Simulation summary

GaAlSb2 in P3m1 by PBEsol → V/N 28.8 Å^3/atom
GeCrTe3, sheet by PBEsol → electron affinity χ 4.69 eV
CoPtNi₂ in C2/m by PBEsol → average DOS within approximately ±0.2 eV of the Fermi level 1.296 states/eV per atom, mean Fermi velocity ⟨v_F⟩ 2.526 10⁵ m/s, spin polarization near E_F -72.06 %, highest spin magnetic moment among all atomic sites 1.797 μB
In2GeSiO7 in Cm by PBEsol → K_0 130 GPa
VMoB₄ in P-6m2 by TPSS (remark: doubtful: it includes the strain energy of another functional's geometry) → E_form -0.55 eV/atom
W₂AuAl₅ in P4/mmm by PBEsol → calculated bandgap energy 0.00 eV
copper indium oxide (CuInO₂) in P4mm, under 6 GPa pressure by PBE → average DOS within approximately ±0.2 eV of the Fermi level 0.283 states/eV per atom, mean Fermi velocity ⟨v_F⟩ 5.860 10⁵ m/s
SnMgO₂, nanosheet, strained +2% along both in-plane axes by r2SCAN → CBM effective mass 0.76 m_e